Calculated properties

Q: What does GGA-PBE give for Pb₃CdS₄ in R3̄m (+1% (0001) biaxial strain)?
A: The lattice strain Δd/d_0 of the (0001) planes is -1.002 %.

Q: What does GGA-PBEsol give for ordered Mg₀.₅Zn₀.₅Te in P3m1 (+1.6% (0001) biaxial strain)?
A: The lattice strain Δd/d_0 of the (0001) planes is -1.103 %.

Q: What does GGA-PBEsol give for WPb2 in P6222 (+2% biaxial strain in the (0001) plane)?
A: The lattice strain Δd/d_0 of the (0001) planes is -1.591 %.

Q: What does LDA give for Ba3SrTa2O9 in P-3m1 (-1.5% biaxial strain in the (0001) plane)?
A: The lattice strain Δd/d_0 of the (0001) planes is 2.238 %.

Task: estimate the r²SCAN+D3(BJ) result for ordered In₀.₇₅Ga₀.₂₅Te₀.₅S₀.₅ in P3m1 (+0.75% (0001) biaxial strain).
Answer: lattice strain Δd/d_0 of the (0001) planes -0.467 %

Q: What does GGA-PBEsol give for Co₂Ni₂Cu in R3̄m (+1.5% (0001) biaxial strain)?
A: The lattice strain Δd/d_0 of the (0001) planes is -0.854 %.

Q: What does GGA-PBE give for wurtzite AlAs in P63mc (+3% biaxial strain in the (0001) plane)?
A: The lattice strain Δd/d_0 of the (0001) planes is -1.242 %.

Q: What does GGA-PBE give for Cd₂TiGeO₆ in R3 (-2% (0001) biaxial strain)?
A: The lattice strain Δd/d_0 of the (0001) planes is 1.855 %.

Task: estimate the rev-vdW-DF2 result for WMoSeTe3 in P3m1 (+2.4% biaxial strain in the (0001) plane).
Answer: lattice strain Δd/d_0 of the (0001) planes -1.184 %

Task: estimate the GGA-PBEsol result for Pd₃PtAl₃Ge in R3 (-0.8% (0001) biaxial strain).
Answer: lattice strain Δd/d_0 of the (0001) planes 0.776 %

Task: estimate the GGA-PBEsol result for Nb₅P₆ in P6₃/mcm (-0.75% (0001) biaxial strain).
Answer: lattice strain Δd/d_0 of the (0001) planes 0.674 %

Q: What does GGA-PBE give for YScInN₃ in P3̄m1 (+1% (0001) biaxial strain)?
A: The lattice strain Δd/d_0 of the (0001) planes is -0.491 %.

Q: What does LDA give for Chevrel-type LuMo₆S₈ (-1.2% (0001) biaxial strain)?
A: The lattice strain Δd/d_0 of the (0001) planes is 0.794 %.

Q: What does GGA-PBEsol give for LaRu₃As₂ in P6/mmm (-0.8% (0001) biaxial strain)?
A: The lattice strain Δd/d_0 of the (0001) planes is 0.665 %.

Task: estimate the GGA-PBEsol result for Al₃PAs₂ in P3m1 (+2.4% (0001) biaxial strain).
Answer: lattice strain Δd/d_0 of the (0001) planes -1.255 %

Task: estimate the PBE+D3(BJ) result for CdI2-type HfS₂ (-2.4% (0001) biaxial strain).
Answer: lattice strain Δd/d_0 of the (0001) planes 0.831 %

Q: What does GGA-PBEsol give for Li₂FeP₂S₆ in P312 (+0.5% (0001) biaxial strain)?
A: The lattice strain Δd/d_0 of the (0001) planes is -0.299 %.

Task: estimate the GGA-PBE result for ScBi₂FeO₆ in R3 (-0.5% (0001) biaxial strain).
Answer: lattice strain Δd/d_0 of the (0001) planes 0.324 %

Task: estimate the GGA-PBEsol result for GeSb₂Se₄ in R3̄m (+0.75% (0001) biaxial strain).
Answer: lattice strain Δd/d_0 of the (0001) planes -1.169 %

Task: estimate the GGA-PBE result for Co₁₀NiCu in P3m1 (-1.6% (0001) biaxial strain).
Answer: lattice strain Δd/d_0 of the (0001) planes 0.868 %

Q: What does PBE+D3(BJ) give for WVS4 in P-3m1 (-1% biaxial strain in the (0001) plane)?
A: The lattice strain Δd/d_0 of the (0001) planes is 0.382 %.

Task: estimate the GGA-PBEsol result for Ag₃As in P6₃cm (+3% (0001) biaxial strain).
Answer: lattice strain Δd/d_0 of the (0001) planes -2.846 %

Task: estimate the PBE+D3(BJ) result for InGaTe2 in P-6m2 (-0.8% biaxial strain in the (0001) plane).
Answer: lattice strain Δd/d_0 of the (0001) planes 0.445 %

Task: estimate the GGA-PBEsol result for Al2PAs in R3m (-0.5% biaxial strain in the (0001) plane).
Answer: lattice strain Δd/d_0 of the (0001) planes 0.277 %